DFT results

Formula; Symmetry; System; Method; Remark; Result
TaS2; -; neutral sulfur-site vacancy (V(S)) in a sheet, 36-atom simulation cell; optB88-vdW; -; density of states within about 0.4 eV of the Fermi level 0.326 states/eV per atom
Ga6N5As; P3m1; -; vdW-DF-C09; -; density of states within about 0.4 eV of the Fermi level 0.108 states/eV per atom
Pt3NiAl6; P3m1; -; r2SCAN+SOC; -; density of states within about 0.4 eV of the Fermi level 0.197 states/eV per atom
TiNbGe4; F222; -; DFT-PBEsol; -; density of states within about 0.4 eV of the Fermi level 0.364 states/eV per atom
NbMo3As4; Pm; neutral arsenic antisite on the molybdenum site (As(Mo)) (site 2 of 3), biaxial ε_∥ = -1%, (001) plane in the ordered lattice's basis, cell size 32 atoms; r2SCAN+rVV10; -; density of states within about 0.4 eV of the Fermi level 0.492 states/eV per atom
NbTi3C2Si2; Pmm2; neutral silicon antisite on the niobium site (Si(Nb)), 32-atom simulation cell; DFT-PBEsol; -; density of states within about 0.4 eV of the Fermi level 0.568 states/eV per atom
RhCuAl4; I422; -; PW91; -; density of states within about 0.4 eV of the Fermi level 0.421 states/eV per atom
HfTiIr2Si4; Pm; neutral silicon-site vacancy (V(Si)) (site 4 of 4), 32-atom simulation cell; DFT-r2SCAN; -; density of states within about 0.4 eV of the Fermi level 0.484 states/eV per atom
B27-TiB; -; -; DFT-PBEsol; -; density of states within about 0.4 eV of the Fermi level 0.547 states/eV per atom
Al3Sn; I4/mmm; neutral aluminum-site vacancy (V(Al)) (site 1 of 2), 32-atom simulation cell; PBE+D3(BJ); -; density of states within about 0.4 eV of the Fermi level 0.476 states/eV per atom
Hf2ZrC3; P-3m1; -; DFT-r2SCAN; -; density of states within about 0.4 eV of the Fermi level 0.126 states/eV per atom
Ti8C5; R-3m; -; DFT-PBE; -; density of states within about 0.4 eV of the Fermi level 0.509 states/eV per atom
Pt2Ni2Pd; Cm; -; rSCAN; -; "density of states within about 0.4 eV of the Fermi level 1.058 states/eV per atom; spin polarisation near the Fermi level -58.02 %; largest spin moment on one atom 0.912 μB"
RuPd2NiSi8; Cm; -; DFT-PBEsol; -; density of states within about 0.4 eV of the Fermi level 0.243 states/eV per atom
Nb4VSe8; P63/mmc; -; DFT-PBEsol; -; "density of states within about 0.4 eV of the Fermi level 0.408 states/eV per atom; spin polarisation near the Fermi level 29.96 %; largest spin moment on one atom 1.540 μB"
Si2CGe; P3m1; -; DFT-PBE; -; density of states within about 0.4 eV of the Fermi level 0.149 states/eV per atom
VNbO4; I41md; neutral niobium-site vacancy (v(Nb)), 36-atom simulation cell; DFT-r2SCAN; -; "density of states within about 0.4 eV of the Fermi level 0.085 states/eV per atom; spin polarisation near the Fermi level 98.78 %; net spin moment of the cell 7 μB; largest spin moment on one atom 1.457 μB"
Sn3Ge5CSi3; P3m1; aluminum replacing germanium (Al(Ge)) (site 5 of 5), 20% Al doping; r2SCAN+rVV10; -; density of states within about 0.4 eV of the Fermi level 0.180 states/eV per atom
Heusler LiPd2Ge; Fm-3m; neutral palladium-site vacancy (V(Pd)), 32-atom simulation cell; DFT-r2SCAN; -; density of states within about 0.4 eV of the Fermi level 0.384 states/eV per atom
maldonite (Au2Bi); -; neutral bismuth-site vacancy (V(Bi)), 24-atom simulation cell; DFT-PBEsol; -; density of states within about 0.4 eV of the Fermi level 0.319 states/eV per atom
In2Ga4N3As3; P3m1; -; DFT-PBE; -; density of states within about 0.4 eV of the Fermi level 0.135 states/eV per atom
TiSi2TaC4; P3m1; vanadium replacing titanium, substitution level 1/4; DFT-PBEsol; doubtful: the average over energy may be far from the value at the Fermi level itself, and can even change the other way; density of states within about 0.4 eV of the Fermi level 0.271 states/eV per atom
Ti4C3; C2/m; under +3% of biaxial strain in the (10-10) plane; AM05; -; density of states within about 0.4 eV of the Fermi level 0.621 states/eV per atom
Ag4In3Sn; Pmm2; -; DFT (LDA); -; density of states within about 0.4 eV of the Fermi level 0.343 states/eV per atom
B2 HfRu; Pm-3m; -; DFT-PBE; -; "density of states within about 0.4 eV of the Fermi level 0.276 states/eV per atom; Drude plasma energy (mean over directions) 4.178 eV; resistivity times mean free path, ρλ (mean over directions) 22.58 10⁻¹⁶ Ω m²"
TaWS4; P-6m2; antimony replacing tungsten (Sb(W)), substitution level 1/4; DFT-PBE; -; density of states within about 0.4 eV of the Fermi level 0.439 states/eV per atom
ThGeSe; I4/mmm; chlorine replacing selenium (Cl(Se)), 25% Cl doping; DFT-PBEsol; -; density of states within about 0.4 eV of the Fermi level 0.311 states/eV per atom
SrCaCu2Sb2; P-3m1; -; DFT-PBE; doubtful; density of states within about 0.4 eV of the Fermi level 0.111 states/eV per atom
NbMo3Se8; Imm2; bismuth replacing molybdenum (Bi(Mo)) (site 2 of 2), substitution level 1/6; PBE+D3(BJ); doubtful: the average over energy may be far from the value at the Fermi level itself, and can even change the other way; density of states within about 0.4 eV of the Fermi level 0.317 states/eV per atom
CoNi2Cu3; P3m1; gallium replacing nickel (Ga(Ni)) (next to 6 Cu and 6 Ni), 25% Ga doping; BLYP; doubtful; "density of states within about 0.4 eV of the Fermi level 0.766 states/eV per atom; spin polarisation near the Fermi level -6.20 %; net spin moment of the cell 0.253 μB; largest spin moment on one atom 1.690 μB"
NbMoS4; P-6m2; bismuth replacing sulfur (Bi(S)) (next to 3 Mo), 6.25% Bi doping; optB88-vdW; -; density of states within about 0.4 eV of the Fermi level 0.504 states/eV per atom
Pt2Ga3; P-3m1; nickel replacing platinum (Ni(Pt)), substitution level 1/12; r2SCAN+rVV10; -; density of states within about 0.4 eV of the Fermi level 0.212 states/eV per atom